near-interface C dangling bond (three C–Si back bonds) in model 3 of polar-face 4H-SiC/SiO2 after H addition, at a depth of 0.9 Å in 4H-SiC, measured from interface 2 between its C face (000-1) and SiO2 | r2SCAN (remark: one site in one model; this method missed its lab check) | bond length C-H (q = 0): 1.099 Å | ωe of the C-H stretch, charge state 0: 3011 cm-1 | anharmonic C–H stretch-mode frequency at charge state 0: 2892 cm-1 | harmonic vibrational frequency of the C-D stretch, charge 0: 2210 cm-1 | anharmonic C-deuterium stretching vibrational frequency in the 0 charge state: 2146 cm-1